First-principles data

1. Li2Tl2SiTe4 (Ibam): r2SCAN+rVV10 volume per atom 30.4 A^3/atom